With PBEsol, we obtain for intermetallic Zr2MnAg (P4/mmm, tetragonal) (at p = 7.5 GPa) a near-Fermi-level density of states (DOS, window half-width ≈ 0.2 eV) of 0.896 states/eV per atom and a mean Fermi velocity ⟨vF⟩ of 3.665 10⁵ m/s.
With PBEsol+SOC, we obtain for the barium yttrium iron oxide BaYFe2O5 (P4/mmm, tetragonal) (remark: doubtful: the k-mesh, or the interpolation on it, may be too coarse) a near-Fermi-level density of states (DOS, window half-width ≈ 0.2 eV) of 0.380 states/eV per atom.
Calculations on intermetallic TaW3Cu2 (Cmmm, orthorhombic) (under uniaxial strain of -3% in the [010] direction) with r2SCAN+SOC yield a near-Fermi-level density of states (DOS, window half-width ≈ 0.2 eV) of 0.647 states/eV per atom.
Calculations on Ga3AlN2As2 (Pm, monoclinic) (+2% (001) biaxial strain) with MS0 yield a near-Fermi-level density of states (DOS, window half-width ≈ 0.2 eV) of 0.020 states/eV per atom.
With LDA, we obtain for Ti2W2N3 (I4/mmm) a near-Fermi-level density of states (DOS, window half-width ≈ 0.2 eV) of 0.356 states/eV per atom.
With PBEsol, we obtain for intermetallic Sc3NiZn2 (P-3m1, trigonal) (at p = 9 GPa) a near-Fermi-level density of states (DOS, window half-width ≈ 0.2 eV) of 0.658 states/eV per atom.
Calculations on the zinc silicide Zn8Si (I4/mmm, tetragonal) (constrained to the Cu8Si lattice) with vdW-DF (remark: doubtful: the k-mesh, or the interpolation on it, may be too coarse) yield a near-Fermi-level density of states (DOS, window half-width ≈ 0.2 eV) of 0.236 states/eV per atom.
With r2SCAN-L, we obtain for intermetallic HfCrPd6 (P4/mmm, tetragonal) a near-Fermi-level density of states (DOS, window half-width ≈ 0.2 eV) of 0.873 states/eV per atom, a spin polarization near EF of 45.37 % and a largest atomic spin magnetic moment of 3.422 μB.
Calculations on VW3C2N2 (P3m1, trigonal) with PBEsol yield a near-Fermi-level density of states (DOS, window half-width ≈ 0.2 eV) of 0.268 states/eV per atom.
Calculations on intermetallic HfMo2Mn (F-43m, cubic) with vdW-DF3-opt1 yield a near-Fermi-level density of states (DOS, window half-width ≈ 0.2 eV) of 0.773 states/eV per atom and a mean Fermi velocity ⟨vF⟩ of 4.038 10⁵ m/s.
With r²SCAN, we obtain for intermetallic Ta4VWMn2 (P4/mmm, tetragonal) (+3% biaxial (001) strain at constant perpendicular cell length) a near-Fermi-level density of states (DOS, window half-width ≈ 0.2 eV) of 0.736 states/eV per atom, an energy relative to the unstrained structure of 45.28 meV per atom and an avg. in-plane stress (+ = tension) of 14.58 GPa.
Calculations on the zinc iron sulfide ZnFe3S4 (P-43m, cubic) with r²SCAN (remark: not the ground state; doubtful) yield a near-Fermi-level density of states (DOS, window half-width ≈ 0.2 eV) of 1.054 states/eV per atom, a G_Hill of 24.40 GPa, a modulus of elasticity (Hill average) of 66.14 GPa, an elastic tensor component C11 of 133.3 GPa, an elastic tensor component C12 of 47.62 GPa and an elastic tensor component C44 of 16.43 GPa.
With r²SCAN, we obtain for the barium lanthanum titanium oxide BaLaTi2O6 (P4/mmm, tetragonal) (at p = 10 GPa) a near-Fermi-level density of states (DOS, window half-width ≈ 0.2 eV) of 0.254 states/eV per atom.
Calculations on intermetallic Nb4Mn (I4/m, tetragonal) with LDA yield a near-Fermi-level density of states (DOS, window half-width ≈ 0.2 eV) of 0.913 states/eV per atom.
Calculations on Ti4C2AsSe (P-6m2) with PBEsol yield a near-Fermi-level density of states (DOS, window half-width ≈ 0.2 eV) of 0.459 states/eV per atom.
Calculations on YB6 (yttrium hexaboride) (Pm-3m, cubic) (-2% (110) biaxial strain) with HSE06 yield a near-Fermi-level density of states (DOS, window half-width ≈ 0.2 eV) of 0.102 states/eV per atom.
Calculations on intermetallic IrPd3 (Pm-3m, cubic) (constrained to the IrRh3 lattice) with MS2 (remark: doubtful) yield a near-Fermi-level density of states (DOS, window half-width ≈ 0.2 eV) of 1.113 states/eV per atom and a mean Fermi velocity ⟨vF⟩ of 3.685 10⁵ m/s.
With PBEsol, we obtain for intermetallic NbRhAl5 (P4/mmm, tetragonal) a near-Fermi-level density of states (DOS, window half-width ≈ 0.2 eV) of 0.482 states/eV per atom, a G_Hill of 70.61 GPa, a modulus of elasticity (Hill average) of 180.2 GPa, an elastic tensor component C11 of 223.7 GPa, an elastic tensor component C12 of 76.72 GPa and an elastic tensor component C13 of 89.64 GPa.
With PBEsol+D3(BJ), we obtain for the strontium zinc silicide Sr3Zn4Si2 (C2/m, monoclinic) (at p = 1.5 GPa) a near-Fermi-level density of states (DOS, window half-width ≈ 0.2 eV) of 0.456 states/eV per atom.
Calculations on the barium bismuth selenide BaBi2Se6 (P-31m, trigonal) with TASK (remark: doubtful) yield a near-Fermi-level density of states (DOS, window half-width ≈ 0.2 eV) of 0.392 states/eV per atom.
With MS-PBEl, we obtain for the scandium ruthenium telluride Sc6RuTe2 (P-62m, hexagonal) (uniaxial [1-100] strain of -2.25%, laterally clamped) (remark: doubtful: the cells may differ in a second way, such as a distortion that only some of them made, so their differences needn't come from the stated change) a near-Fermi-level density of states (DOS, window half-width ≈ 0.2 eV) of 0.928 states/eV per atom.
Calculations on La3CuN3 (P4/mmm) with rSCAN yield a near-Fermi-level density of states (DOS, window half-width ≈ 0.2 eV) of 0.209 states/eV per atom.
With r²SCAN, we obtain for intermetallic Ca2Au2Cd3 (C2/m, monoclinic) (constrained to the Ca2Au2Ag3 lattice) a near-Fermi-level density of states (DOS, window half-width ≈ 0.2 eV) of 0.405 states/eV per atom.
Calculations on intermetallic Sc4TiCd5 (P4/mmm, tetragonal) with PBEsol yield a near-Fermi-level density of states (DOS, window half-width ≈ 0.2 eV) of 1.099 states/eV per atom, a spin polarization near EF of -2.65 % and a largest atomic spin magnetic moment of 0.394 μB.